DFT results

We ran transition-state theory on optB88-vdW//r²SCAN+rVV10 on MoCl5 adsorbed on a full inhibitor layer of butyl(dimethylamino)dimethylsilane (bound by SiMe2(nBu)(NMe2) + H* → SiC6H15* + C2H7N; 2.1 per nm²), less one molecule per cell, on a-SiO2 with a surface OH coverage of 4.1 per nm² (lateral cell area: 1.45 nm²) (remark: not checked against measurements; one patch of a glass that a learned potential made; the slab has a lower form; with estimated vibrations) and found that its Arrhenius E_des for intact molecular desorption at 400 °C is 0.76 eV, its log10 of the first-order rate constant for molecular desorption in s⁻¹ at 250 °C is 9.2, its log10 of the first-order rate constant for molecular desorption in s⁻¹ at 400 °C is 10.8 and its log10 of the first-order rate constant for molecular desorption in s⁻¹ at 550 °C is 11.9.